First-principles data

(101)-oriented alpha-cristobalite SiO2 with 4.9 Q3 Si-OH surface sites per nm², band of the O-H stretch of weakly hydrogen-bonded OH bonded to Si (the lower in wavenumber of 2 such; one mode per cell) at the reacting site before the step O-SiMe3* + ZrCl4 → O-ZrCl3* + SiMe3Cl (earlier: SiMe3(NMe2) binds at O-H and loses NMe2 as HNMe2), 1.6 nm² cell by GGA-PBEsol (remark: not checked against measurements) → IR intensity per cell with the field normal to the surface 11 km/mol
reaction CH3OH* → CH3* + OH* on Rh(111) precovered with 1.3 hfac per nm², 1.57 nm² cell, hfac: hexafluoroacetylacetonate by RPBE//rev-vdW-DF2 (remark: the barrier may be too high, as the path starts above the reactants' lowest state) → reaction barrier measured from the adsorbed reactant 2.18 eV, reverse activation energy relative to the separately adsorbed products 1.85 eV, transition-state energy relative to the gas-phase reactant 1.83 eV
hafnium zirconate (space group Pc), hydrogen interstitial defect complexed with scandium on the hafnium site (H_i–Sc_Hf), polar orthorhombic phase, Hf and Zr in alternate (001) planes, charge +1, spin 1/2, about C1 symmetry, nucleus: Sc with 7 O at 2.05 to 2.32 Å and 1 H at 2.28 Å, part of the defect, 2.15 Å from the atom with the most spin by r²SCAN on HSE06 geometries → site spin magnetisation (Voronoi-cell integration) -0.013 electrons
H-adatom-decorated Sn_Mo in isolated 1L 2H-MoS2 by r²SCAN+rVV10 (remark: not checked against measurements) → pairing energy (isolated defects minus complex) for neutral pair from neutral constituents 1.58 eV
substitutional F on the O site in amorphous Ga-Zn-O (Ga:Zn = 1:2), at an O site originally bonded to Ga at 1.77 Å, Zn at 1.90 Å, Zn at 1.96 Å by HSE06 hybrid DFT (remark: a learned potential made the glass; not checked against measurements; one site in one model; the ion has left its site, so it's more like an interstitial near a neutral vacancy) → (+/-) level's depth below the conduction band minimum -0.42 eV
Si(100)-(2×1), with one F on each dimer atom, etch step (*Si)2SnF2 → the surface without it + SnF2(g) (SnF2 leaving; once the site has reacted with 1 F2; Sn in place of the reacting Si atom), 1.18 nm² cell by HSE06-D3(BJ)//r²SCAN+rVV10 (remark: r2SCAN+rVV10 missed its lab check on barriers; a higher saddle may lie on the way; the product is barely a minimum; the saddle covers only a later part of the step; the saddle covers only part of the step; the saddle may be that of another motion) → ΔE‡_rev (adsorbed products → TS) 0.04 eV
GaMe3 adsorbed on hydroxylated α-Al2O3(0001), with 5.1 terminal OH and 5.1 bridging OH per nm², coverage 0.73 per nm², intact by rev-vdW-DF2//r²SCAN+rVV10 (remark: not checked against measurements) → E_ad (negative values indicate attraction to the surface) -0.75 eV
bare anatase TiO2(101), C atom (bonded to 2 O and C) of intact adsorbed CF3COOH, coverage 0.86 per nm² by r²SCAN ΔSCF on r²SCAN+rVV10 geometries (remark: not checked against measurements) → initial-state contribution to the C 1s core-level shift relative to C bonded to 2 O and C in gas-phase CF3COOH 0.61 eV
hafnium disilicide (space group Cmcm), isolated 1.89 nm thick (110) slab, 32 atomic layers, both faces Si-terminated and cut 0.38 Å above the next Si layer, 300 K, current along [1-10] by r2SCAN meta-GGA (remark: not checked against measurements) → ballistic conductance per unit width G/W 4.26 G₀/nm, ballistic conductance normalised to cross-sectional area 0.174 ×10¹⁵ S/m², ratio of ballistic conductance per cross-sectional area to that of the bulk 0.719, conductivity relative to bulk at the same constant relaxation time 0.425
hafnium dioxide (space group Pca2_1), tantalum on the hafnium site complexed with aluminum on the hafnium site (Ta_Hf–Al_Hf), charge -1, spin 1/2, about C1 symmetry, nucleus: O with 1 Ta at 2.11 Å and 3 Hf at 2.12 to 2.26 Å, 2.11 Å from the atom with the most spin by HSE06 hybrid DFT (remark: the electron may be partly the host's own) → isotropic hyperfine interaction with the oxygen-17 nucleus 1.29 MHz, anisotropic ¹⁷O hyperfine coupling constant b (A∥ = a + 2b) -3.67 MHz, site spin magnetisation (Voronoi-cell integration) 0.042 electrons, spin-up minus spin-down p occupation in the atom's PAW sphere 0.006 electrons
Al-Lu compound Al3Lu (space group Pm-3m), vacancy on the aluminum sublattice complexed with a carbon interstitial defect (V_Al–C_i) by LAK + defect scattering theory (remark: not checked against measurements) → residual resistivity increase per at.% of defects, dilute limit 18.9 μΩ cm per at.%
otherwise clean AlN(11-20), reaction H2(g) + Cl* → H* + HCl(g) (exchange with a surface group; the molecule's H atom bonds to the surface group's Cl atom, and the rest of the molecule stays on the surface) at a surface Al atom, a neighbouring N bears H, 1.07 nm² cell by r²SCAN+rVV10 (remark: not checked against measurements) → adsorption energy E_ads of the reactant (negative = exothermic) -0.33 eV, energy of the separated products relative to the separated reactants 1.91 eV